Simulation summary

Task: estimate the r²SCAN result for AlB$_{2}$N$_{2}$P [I-4m2].
Answer: lattice constant a 2.980 Å, lattice constant c 12.63 Å, density 3.184 g/cm³, mean distance to the nearest neighbour 1.774 Å, shortest distance from P to its first shell of neighbours 1.905 Å and longest distance from P to its first shell of neighbours 1.905 Å

As measured, NaLiZnS2 (P-3m1) has a density of 2.885 g/cm³ (calculated from X-ray cell).
Q: What does HSE06 give for NaLiZnS$_{2}$ [P3m1]?
A: The lattice constant a is 3.956 Å, the lattice constant c is 6.800 Å, the density is 2.873 g/cm³ and the mean distance to the nearest neighbour is 2.448 Å.